Simulation summary

| formula | space group | theory | enthalpy of formation [eV per atom] | expt. |
|---|---|---|---|---|
| ZnGa2S4 | P-42m | r²SCAN | -0.88 | - |
| Ni-Pd compound Ni5Pd4 | No. 139 | r²SCAN | 0.02 | - |
| α-SrCN2 | - | r²SCAN | -0.98 | SrCN2 (phase not stated): formation enthalpy -72.5 kcal/mol (298 K) |
| Y-Ru-Os compound Y2RuOs3 | No. 194 | r²SCAN | -0.34 | - |